First-principles data

Compound & Space group & Case & Method & Remark & Result \\
\hline
W₂N (ditungsten nitride) & I4₁/amd, No. 141 & free-standing (100) slab, 0.43 nm thick,, 2-atomic-layer-thick film & PBEsol on rescaled r2SCAN geometries & - & density of states at the Fermi level 0.848 states/(eV atom) \\
Ru (ruthenium) & P6₃/mmc, No. 194 & free-standing (11-20) slab, 0.68 nm thick,, 5 atomic layers thick, top surface covered by an ordered fluorine overlayer at 5 atoms nm⁻² & RPBE on rescaled r2SCAN geometries & functionals differ widely on its moments & N(EF) per atom of the conductor 1.34 states/(eV atom) \\
HfSi₂ (hafnium disilicide) & Cmcm, No. 63 & freestanding [001]-oriented nanowire, 1.3 nm in diameter,, 30 atoms/cell, cell formula Hf₁₀Si₂₀ & PBEsol on rescaled r2SCAN geometries & - & density of states at the Fermi level 0.385 states/(eV atom) \\
MoSi2 & I4/mmm & free-standing 1.19 nm thick (101) film, 12 atomic layers, both faces Si-terminated and cut 0.99 Å above the next Mo layer, with 7.4 O atoms/nm² adsorbed in an ordered layer on the top face & RPBE on rescaled r2SCAN geometries & - & N(EF) per atom of the conductor 0.672 states/(eV atom) \\
Cu & Fm-3m & randomly placed Zn atoms on Cu sites, 12.0 per 100 lattice sites & r2SCAN on PBEsol geometries & - & density of states at the Fermi level 0.27 states/(eV atom) \\